With HISS, we obtain for La2MnPd3P4 in P-4m2 (remark: not the ground state) a theoretical energy band gap of 0.00 eV.
Calculations on C5H4N2O3Se2 in P-1 with mTASK (remark: doubtful) yield a hole conductivity effective mass (directional harmonic mean) of 3.058 mₑ.
With r2SCAN+rVV10, we obtain for Ti2Nb2WRu3 in P4/mmm a theoretical energy band gap of 0.00 eV.
Calculations on NaHSe in Cc with PBEsol yield a RI at 193 nm of 2.165, an extinction coefficient k at 193 nm of 1.014 and a directionally averaged long-wavelength refractive index of 1.735.
Calculations on BaHgAsF in P4/nmm (P = 3 GPa) with N12-SX yield a theoretical energy band gap of 0.00 eV.
Calculations on TiV2NbO8 in C222 with SevenNet-l3i5 (machine-learned potential) yield a lowest Γ-point phonon frequency excluding acoustic modes (imaginary reported as negative) of -678.9 cm-1.
With PBEsol, we obtain for MgCoPb in P4/nmm an E_f of 0.10 eV atom⁻¹.
With PET-MAD-S 1.6 (machine-learned potential), we obtain for Cd2HgS2Se in Imm2 a bulk modulus B0 of 55 GPa.
Calculations on C16H11N3 in P-1 (P = 3 GPa) with r2SCAN yield an electron effective mass of 4.35 mₑ.
Calculations on Co4CuAl3 in Pmmm (P = 1.5 GPa) with PBEsol yield a density of states within about 0.2 eV of the Fermi energy of 0.628 states/eV per atom, a spin polarisation near the Fermi level of -24.79 % and a largest atomic spin magnetic moment of 0.473 μ_B.
With Stillinger-Weber (force field), we obtain for Cd5ZnS5Se in Cm a bulk modulus B0 of 63 GPa.
With HISS+SOC, we obtain for In2Ga3AsSb4 in R3m a theoretical energy band gap of 0.21 eV.
Calculations on YOBr in P4/nmm (on the lattice of SbOBr) with HSE06+D3 yield a ⟨dNN⟩ of 2.516 Å and a mean distance d_avg of the 4 nearest atoms from the Y site of 2.204 Å.
With r2SCAN+D3(BJ), we obtain for 1T-TiTe2 in P-3m1 (+1% uniaxial strain along [11-20]) a density of states within about 0.2 eV of the Fermi energy of 0.421 states/eV per atom, a ⟨vF⟩ of 3.978 10⁵ m/s, a strain energy of 0.552 meV per atom and an axial stress under uniaxial loading (tensile positive) of 0.692 GPa.
With EAM (force field), we obtain for CoAu4Cu3 in P3m1 a lowest Γ-point phonon frequency excluding acoustic modes (imaginary reported as negative) of 24.97 cm-1.
Calculations on Sr4CrFeO6 in C2/m (+1.6% [001] uniaxial strain) with r2SCAN yield a longest Sr–X distance (X = first-shell neighbor) of 2.676 Å and a mean ε_trans of -0.353 %.